Simulation summary

Crystal	Symmetry	Case	Method	Remark	Result
OH⁻-induced Si–O bond scission in Si(CH3)(OH)2–OSiH3 (low-k OSG cluster model) in aqueous solution	-	1 further explicit water, etchant at 1 mol/L, associative path	r2SCAN-D4/SMD//B3LYP-D4	this method missed its lab check; the change with temperature is unreliable; with so few waters the barrier may be far off	log10(k_Eyring/s⁻¹) per bond at 80 °C with 1 mol/L etchant 4.6
3C-gallium monophosphide	-	V(P)-H(i) pair, charge -1, spin 1/2, about Cs symmetry, nucleus: Ga with 4 P at 2.36 to 2.37 Å, 3.96 Å from the atom with the most spin, mean of 2 alike	DFT-HSE06	the isotropic part lacks core polarization	isotropic hyperfine parameter a(⁶⁹Ga) 98.0 MHz; b(⁶⁹Ga) (axial hf term, A∥ = a + 2b) 4.96 MHz
Ge(111)-Cl surface with 6.4 nm⁻² of additional adsorbed Cl on top of one Cl per top Ge atom	-	removal of one surface atom as GeCl2(g), 1.25 nm² cell	HSE06//r2SCAN+rVV10	not checked against measurements; a rebuilt layer, which a real surface needn't reach; an upper bound	lowest removal energy found among the sites, with any ligands supplied by the surface 0.46 eV
AlN(10-10) passivated with one NH2 group on every outermost Al and one H atom on every outermost N	-	band of the bend of NH bonded to three Al (the 2nd highest in wavenumber of 4 such; one mode per cell) at the reacting site before the step N-H* + N-Hf(NH2)3* → (N)2Hf(NH2)2* + NH3 (earlier: HfCl4 binds at N-H and loses Cl as HCl, then NH3 replaces the grafted group's Cl with NH2, releasing HCl (three times)), 0.9 nm² cell	rev-vdW-DF2	-	harmonic frequency ω 984 1/cm
reaction O2* → 2 O* on Al-terminated D023-ZrAl3(110)	-	-	harmonic transition-state theory on optB88-vdW//rev-vdW-DF2	the same calculation in rev-vdW-DF2 missed its lab check on barriers; it probably has a faster way to split; no saddle, as the path falls straight to the products; a reactant or product has no intact minimum	base-10 logarithm of the per-site reverse rate constant in s⁻¹ at 300 °C and unit coverages -34.0
amorphous ternary oxide containing indium and gallium in a mole ratio of 1 to 5	-	O atom (bonded to 1 In and 2 Ga; 3.03 Å from the defect) at an O vacancy (charge 0; the missing O was bonded to 1 In and 2 Ga; nearest metals Ga at 1.5 Å, Ga at 1.7 Å, In at 2.2 Å, Ga at 3.5 Å and Ga at 3.6 Å)	DFT-r2SCAN	such values missed their lab check; a learned potential made the glass	nuclear quadrupole coupling constant C_Q of ¹⁷O 4.47 MHz; ηQ 0.60
monoclinic ZrO2	P21/c	Ir on Zr's site, net spin 0 μB at charge -1 and 1 μB at charge -2	DFT-HSE06	a lower electronic state was found; one charge is never the lowest (negative U); one vibration describes it poorly; the host also self-traps holes; such values missed their lab check	luminescence band width at 0 K for capture of a hole by the defect with charge -2 0.38 eV
BH3* → BH2* + H* on Mo(321) precovered with 6.3 I/nm²	-	1.11 nm² cell	r2SCAN+rVV10//rev-vdW-DF2	the same calculation in rev-vdW-DF2 missed its lab check on clean surfaces' barriers	forward activation barrier from the adsorbed reactant 0.18 eV; reverse activation barrier from the separately adsorbed products 0.81 eV; transition-state energy relative to that on the clean surface, both referenced to the gas phase 0.82 eV
isolated slab with 6 metal-atom layers built from bulk ferroelectric Pca21 Hf0.5Zr0.5O2 in the (100) orientation	-	polar axis c, Hf and Zr in alternate planes, with 1 HCl taken up on each face per 26 Å² cell	LDA on r2SCAN+rVV10 geometries	not checked against measurements; the bare film is only metastable	average adsorption energy E_ads per HCl molecule, referenced to the clean slab (negative if favourable) -2.106 eV
a-InGaZnO (In:Ga:Zn = 2:1:3)	-	Zn atom (bonded to 4 O; 3.12 Å from the defect) at an O vacancy holding one H (charge -1; as H on metal; the missing O was bonded to 2 In, 1 Ga and 1 Zn; nearest metals In at 2.0 Å, In at 2.2 Å, Zn at 2.5 Å, Ga at 3.0 Å and Zn at 3.1 Å)	DFT-r2SCAN	not checked against measurements; a learned potential made the glass; metals trap two of the electrons, and in HSE06 such forms are almost never as stable as charge +1; without the cell's charged background, about 0.2 eV higher per unit of positive charge; with the core hole its sign may differ	initial-state Zn 1s binding energy relative to the average for zinc in the defect-free film 0.48 eV; Zn 1s binding energy shift without final-state effects, relative to the same atom in the absence of the defect 0.02 eV
zinc-blende SiGe	F-43m, #216	Cr(Si), an ordered alloy, charge 0, spin 1, about Td symmetry, nucleus: Ge with 4 Si at 2.40 Å, 6.05 Å from the atom with the most spin, mean of 12 alike	DD-PBE0 on HSE06 geometries	may be spin-contaminated; the isotropic part lacks core polarization	a_iso(⁷³Ge) 1.12 MHz; b(⁷³Ge) (hyperfine tensor with A∥ = a + 2b) 0.44 MHz
ZrSi2 (zirconium disilicide)	Cmcm, #63	atomic site-swapping disorder, long-range order parameter 0.49, where 1 is ordered and 0 random	r2SCAN on PBEsol geometries	the lattice partly rebuilt itself on relaxing; a cell changed shape, which a film might not allow; not fully relaxed	rough proportion of the projected density of states (PDOS) at the Fermi energy due to zirconium 70 %; rough proportion of the projected density of states (PDOS) at the Fermi energy due to silicon 30 %
Ru(EtCp)2 adsorbed on fluorinated rutile SnO2(110), with 4.7 terminal F and 4.7 bridging F per nm²	-	coverage 0.78 per nm², intact	r2SCAN+rVV10	the gap nearly closes, so it's sensitive to the cell and method	Bader net charge on the adsorbed molecule or its fragments 0.98 e; adsorption-induced vacuum level shift -3.61 eV; absolute value of the Hirshfeld magnetic moment on the adsorbate 0.96 Bohr magnetons
elementary step Ru(cyclo[CH2CHCHCHCHCH])* → Ru* + cyclo[CH2CHCHCHCHCH]* over RuAl(110) with mixed Al/Ru termination	-	-	harmonic transition-state theory on rev-vdW-DF2	this method missed its lab check on barriers; DFT didn't follow the whole path; further bonds break past the saddle	base-10 logarithm of the per-site reverse rate constant in s⁻¹ at 300 °C and unit coverages 6.2
SiH3SiH2SiH2 adsorbed on the silicon-terminated (112) face of tetragonal MoSi2 already covered with 5.6 iodine atoms per square nanometer	-	1.24 nm² cell	RPBE//rev-vdW-DF2	the same calculation in rev-vdW-DF2 missed its lab check on clean surfaces; the surface itself rearranges; the layer rearranges into a higher form than its reference, and a lower one may exist; the search may have missed a lower arrangement of the layer	formation energy ΔEf with respect to gaseous SiH4 and H2 1.69 eV; change in E_ads with respect to the pristine surface (positive = less strongly bound) 1.88 eV
Co (cobalt metal)	P63/mmc, #194	in tension along [2-1-10], other stresses relaxed	RPBE	-	true tensile stress at 1% strain 2.27 GPa; true tensile stress at 2.5% strain 5.08 GPa; true tensile stress at 5% strain 8.24 GPa; true tensile stress at 6.2% strain 8.88 GPa; true tensile stress at 7% strain 8.93 GPa; true tensile stress at 7.5% strain 8.92 GPa
IrO2 (iridium(IV) oxide)	P42/mnm, #136	Mn(O)	RPBE on r2SCAN geometries	not checked against measurements	solution energy of Mn relative to bulk Mn and O2 3.53 eV
a parallel bilayer of CdI2-type ZnCl2 on PtS2 in AbC AbC stacking	-	sites lettered from the bottom, anions in capitals, strained to a common lattice	HSE06-D3(BJ) on r2SCAN+rVV10 geometries	not checked against measurements	potential step (top vacuum minus bottom vacuum) 152.3 mV
amorphous In-Ga-Zn oxide (In:Ga:Zn = 5:1:6)	-	Zn atom (bonded to 5 O; 2.75 Å from the defect) at an O vacancy with one H 2.4 Å away (charge -1; as H on metal; the missing O was bonded to 1 In and 2 Zn; the metals nearest to the vacant site are Zn at 1.5 Å, Zn at 1.6 Å, In at 2.4 Å, Zn at 2.8 Å and Zn at 2.9 Å)	HSE06 on r2SCAN geometries	such values missed their lab check; a learned potential made the glass; it may ionize in a larger cell; metals trap two of the electrons, and in HSE06 such forms are almost never as stable as charge +1	C_Q(⁶⁷Zn) 21.3 MHz
a-InGaZnO (In:Ga:Zn = 1:1:2)	-	O atom (of those within 4 Å) whose 1s level changes most at an O vacancy holding one H (charge -1; with two electrons trapped on metals)	r2SCAN ΔSCF	not checked against measurements; a learned potential made the glass; most sites may ionize in a larger cell; some sites include a lasting rearrangement of the glass; most sites are probably less stable than at charge +1	O 1s XPS BE shift variability between sites (1 SD, n = 29) 0.59 eV
SiH2I adsorbed on Si-terminated CoSi2(111) precovered with 6.3 CH2CHCH2 per nm²	-	1.12 nm² cell	rev-vdW-DF2	the surface itself rearranges; the layer rearranges into a higher form than its reference, and a lower one may exist; the search may have missed a lower arrangement of the layer	minimum adsorbate–surface Si–Co distance 2.22 Å; shortest bond between an Si atom of the adsorbate and an Si atom of the surface 2.46 Å; minimum adsorbate–surface H–Si distance 1.68 Å; maximum Si-H bond length within the adsorbate 1.72 Å; Si-I bond length of the adsorbed species 2.55 Å
vacancy-compensated La-doped Pca2₁ ZrO2, La on 6.25% of cation sites and vacancies on 1.56% of O sites	-	(001) film at -3% biaxial strain, one quasi-random Zr30La2O63 cell, lowest unconstrained path found for polarization reversal in 32 formula units	DFT (LDA)	not checked against measurements; the path passes a structure below both polar states	transition-state energy for polarization switching, relative to the initial polar state 25.3 meV per formula unit
amorphous In-Ga-Zn oxide (In:Ga:Zn = 1:3:2)	-	Zn atom (bonded to 4 O; 2.59 Å from the defect) at interstitial H (charge -1; as H on metal; nearest metals Zn at 1.8 Å, In at 2.0 Å, Zn at 2.6 Å, Ga at 2.8 Å and Ga at 2.9 Å)	LAK on r2SCAN geometries	such values missed their lab check; a learned potential made the glass; usually not the lowest form at this charge	C_Q(⁶⁷Zn) -28.6 MHz
a-InGaZnO (In:Ga:Zn = 2:1:1)	-	Zn atom (bonded to 4 O; 3.34 Å from the defect) at an O vacancy (charge 0; the missing O was bonded to 1 In and 2 Ga; nearest metals Ga at 1.1 Å, Ga at 1.7 Å, In at 2.6 Å, In at 3.0 Å and Zn at 3.3 Å)	HSE06 on r2SCAN geometries	such values missed their lab check; a learned potential made the glass	C_Q(⁶⁷Zn) -18.8 MHz